According to LAK on r2SCAN geometries, a Zn atom (bonded to 4 O; 3.02 Å from the defect) at interstitial H (charge -1; as H on metal; nearest metals Zn at 1.6 Å, Zn at 1.7 Å, Zn at 2.7 Å, Zn at 3.0 Å and Zn at 3.0 Å) in a-InGaZnO (In:Ga:Zn = 1:3:6) (remark: such values missed their lab check; a learned potential made the glass; usually not the lowest form at this charge; the sign means little, as η is near 1) has a C_Q(⁶⁷Zn) of -27.1 MHz.
At the r²SCAN level, an O atom (bonded to 2 In, 1 Ga and 1 Zn at 1.84 to 2.47 Å) in a-InGaZnO (In:Ga:Zn = 2:1:1) (defect-free, quenched sample 1) (remark: such values missed their lab check; a learned potential made the glass) shows a C_Q(¹⁷O) of 3.88 MHz and an asymmetry parameter of the nuclear quadrupole interaction of 0.11.
According to DD-r2SCAN, a Sc substitutional on Hf in monoclinic HfO2 (net spin 2 μB at charge +1 and 1 μB at charge 0) (remark: the same atoms are lower as another defect; such values missed their lab check) has a vertical PL energy, conduction band electron captured by the defect at q = +1 of 4.51 eV.
According to scalar-relativistic ωB97M-V, an isolated pair of neutral Li and Tc atoms (lowest electronic state found, relative to the separate atoms) (remark: not checked against measurements) has a potential energy of interaction with the atoms 1.4 Å apart of 4.029 eV, a potential energy of interaction with the atoms 1.5 Å apart of 2.826 eV, a potential energy of interaction with the atoms 1.6 Å apart of 1.929 eV, a potential energy of interaction with the atoms 1.8 Å apart of 0.552 eV, a potential energy of interaction with the atoms 2 Å apart of -0.386 eV and a potential energy of interaction with the atoms 2.2 Å apart of -0.893 eV.
At the ωB97M-V//ωB97X-D3(BJ) level, the gas-phase dissociation tBuNH2 → CH3C(CH2)(CH3)NH2 + H (parent molecule: tert-butylamine) (remark: not checked against measurements) shows a bond dissociation energy at 0 K of 4.32 eV.
At the RPBE//rev-vdW-DF2 level, Ru(chd)(CO)3 adsorbed on Ru(10-11) (chd: 1,3-cyclohexadiene) (remark: the same calculation in rev-vdW-DF2 missed its lab check; some starts fell apart, so it may be short-lived) shows an Ead (negative = bound) of -1.57 eV and a ΔE_form (ref. Ru(s), CH4(g), H2O(g), H2(g)) of 11.41 eV.
According to r2SCAN-D4/SMD//B3LYP-D4, the breaking of the Ge-O bond in a cluster model of SiGe oxide, Ge(OH)3-OSiH3, on reaction with HF in the aqueous phase (3 further explicit waters, etchant at 1 mol/L, associative path) (remark: this method missed its lab check; in ωB97M-V/SMD it lies below a neighboring minimum, so is no barrier from that side) has a free energy of the hydrogen-transfer transition state TS2 with respect to the isolated reactants at 25 °C of 9.6 kJ mol⁻¹.
At the DD-r2SCAN level, a Rh substitutional on Ga in InGaZnO4 [P2/m] (with its cations ordered, in its lowest form at each charge) (remark: not checked against measurements) shows a lowest principal value of the force dipole tensor at defect charge q = +2, Fermi level at the top of the valence band (positive when it dilates the crystal) of 4.6 eV, a P2 (principal elastic dipole components ordered P1 ≤ P2 ≤ P3, positive = expansive), q = +2, EF = E_VBM of 8.2 eV and an elastic dipole tensor, max. principal value (q = +2, EF at VBM, > 0 for expansion) of 13.1 eV.
According to B2GP-PLYP-D3(BJ)//ωB97X-D3(BJ), the gas-phase dissociative ionization e⁻ + GeFCl2 → GeFCl + Cl⁺ + 2 e⁻ (remark: not checked against measurements) has a thermochemical threshold at 0 K of 14.66 eV.
According to ωB97M-V//ωB97X-D3(BJ), the gas-phase silylation reaction AlF3 + SiHCl3 → Al(SiCl3)F2 + HF (remark: not checked against measurements) has an enthalpy of reaction at 298 K of 174.6 kJ mol⁻¹, a ΔrG(100 °C, 1 bar) of 176.4 kJ mol⁻¹, a ΔrG(200 °C, 1 bar) of 177.7 kJ mol⁻¹, a ΔrG(300 °C, 1 bar) of 179.0 kJ mol⁻¹ and a ΔrG(400 °C, 1 bar) of 180.4 kJ mol⁻¹.
According to HSE06, a La substitutional on Ga neighboring a Ga-site vacancy in hexagonal GaN (in the lowest form on its migration path) (remark: a rival form or path lies close; not checked against measurements) has a relaxation volume of the defect with charge -3, electron chemical potential at the VBM of 17.5 Å³ and a relaxation volume (charge state -3, electron reservoir at the CBM) of -0.8 Å³.
At the ωB97X-D3(BJ) level, gaseous SiH2(NSi2H6)⁺ (singlet, cation of: (disilylamido)dihydridosilicon) shows a Hirshfeld charge of the central Si atom of 0.71 e, a Hirshfeld charge on each terminal H atom bonded to the central Si of 0.01 e and a Hirshfeld charge on the disilylamido ligand of 0.26 e.
At the LAK on r2SCAN geometries level, R3m InGaZnO4 with Sn substituted for 4% of the In atoms (4.9×10²⁰ cm⁻³) (crystal with Ga and Zn in separate layers, periodic array of neutral dopants, at the undoped r2SCAN lattice, no spin-orbit coupling) (remark: not checked against measurements) shows an EF − EC of 0.757 eV.
According to ωB97M-V//ωB97X-D3(BJ), gaseous CH3CHCCCH2CH3 (remark: not checked against measurements) has an AEA of 0.61 eV.
According to r2SCAN+rVV10, the reaction F* + RuO4 → RuO4F* (bound by one of its O in the place of that F) on F/NH-terminated amorphous Si3N4 (4.3 F nm⁻², 4.3 NH nm⁻²) (1.16 nm² cell) (remark: one patch of a glass that a learned potential made; the slab has a lower form) has a dTS(Ru–F) of the bond formed in the reaction of 2.09 Å, a dTS(O–Si) of the bond formed in the reaction of 1.67 Å, a dTS(F–Si) of the bond cleaved in the reaction of 2.29 Å and a minimum possible magnitude of the transition state's imaginary frequency of 60 cm^-1.
According to PBEsol on r2SCAN geometries, glide on (0001) with slip vector 1/3[2-1-10] in Ge [P63/mmc] (in the shuffle set) (remark: not checked against measurements) has a γ_usf with in-plane atomic positions held fixed and relaxation along the plane normal of 1187 mJ/m².
According to ωB97M-V//ωB97X-D3(BJ), Si3Cl8 → SiCl3SiCl2SiCl2 + Cl (gas phase) (parent molecule: octachlorotrisilane) (remark: not checked against measurements) has a bond dissociation energy at 0 K of 4.60 eV.
At the ωB97M-V//ωB97X-D3(BJ) level, gaseous Nb(SH)2⁻ (quintet, anion of: bis(sulfanyl)niobium) (remark: the singlet is spin-contaminated, so the true gap may differ much; a ground state's spin is unsure) shows an electronic energy of the singlet state with respect to the quintet state of 0.37 eV.
At the r2SCAN+rVV10 level, the etch step (*O)SiF3 + ClF3(g) → *OClF2 + SiF4(g) (ClF3 breaking the last Si-O back bond; once the site has reacted with 1 HF) on amorphous SiO2 slab carrying 4.1 F atoms per nm² of surface (at the Si that starts bonded to F at 1.56, F at 1.57, F at 1.57 and O at 1.61 Å, whose 1.61 Å bond breaks, 1.45 nm² cell) (remark: this method missed its lab check on barriers; a lower path may exist; one patch of a glass that a learned potential made; one site of one small amorphous model; other bonds change too; the surface is metastable, as it has a lower form) shows an E(TS) − E(adsorbed products) of 0.55 eV.
According to harmonic transition-state theory on rev-vdW-DF2, cyclo[C(CH2CH3)CH2CH2CH2CH2CH2]* + * → cyclo[C(CH2CH3)CH2CH2CH2CH2CH]* + H* over Mo(321) (remark: this method missed its lab check on barriers) has a log10(kf/s⁻¹) at 200 °C of 12.0, a log10(kf/s⁻¹) at 300 °C of 12.3, a log10(kf/s⁻¹) at 400 °C of 12.4 and a log10 kb (s⁻¹ per site, unit coverages) at 300 °C of 5.2.
According to RPBE, Rh self-diffusion along the coincidence interface of Rh(111) with N-terminated wurtzite AlN(000-1) (matched at 4:3 surface cells, rotated by 30°, AlN strained by -0.1% and -0.1%) (remark: the same calculation in r2SCAN missed its lab check; an idealized interface; may depend on the cell's width) has a Rh vacancy migration energy along [-101] of 1.49 eV, a Rh vacancy migration energy along [1-21] of 1.49 eV, a self-interstitial migration barrier along [-101] (Rh) of 0.11 eV and a self-interstitial migration barrier along [1-21] (Rh) of 0.11 eV.
According to HSE06 on r2SCAN geometries, an O atom (bonded to 2 In and 2 Ga; 3.96 Å from the defect) at an O vacancy holding two H (charge +2; as one H on metal and a hydroxyl; the missing O was bonded to 1 In and 3 Ga; nearest metals Ga at 1.9 Å, Ga at 2.2 Å, Ga at 2.3 Å, In at 2.5 Å and Ga at 3.6 Å) in indium gallium oxide (amorphous, 1 In per 5 Ga) (remark: such values missed their lab check; a learned potential made the glass; the sign means little, as η is near 1) has a C_Q(¹⁷O) of -2.18 MHz.
At the harmonic transition-state theory on rev-vdW-DF2 level, the surface reaction Ru(cyclo[C(CHCH3)CHCHCHCH])(ads) → Ru(ads) + cyclo[C(CHCH3)CHCHCHCH](ads) on RuAl(100) (Al termination) (remark: this method missed its lab check on barriers; DFT didn't follow the whole path; the saddle is mainly another motion than the bond's breaking) shows a log10(kf/s⁻¹) at 200 °C of 1.3, a log10(kf/s⁻¹) at 300 °C of 3.4, a log10(kf/s⁻¹) at 400 °C of 4.8 and a log10 kb (s⁻¹ per site, unit coverages) at 300 °C of 8.0.
According to r2SCAN+rVV10, polar orthorhombic (space group No. 29) ZrO2 co-substituted with Al (3.12% of cation sites) and Y (3.12% of cation sites) plus compensating O-site vacancies (1.56% of O sites) (stress-free, one quasi-random Zr30AlYO63 cell, uniform polarization reversal through the tetragonal structure) (remark: this method missed its lab check; real films switch at far lower fields) has a homogeneous-switching coercive field from the path's steepest slope, forward of 7.8 MV/cm and a backward-switching intrinsic Ec, from the steepest gradient of the energy–polarization path of 7.1 MV/cm.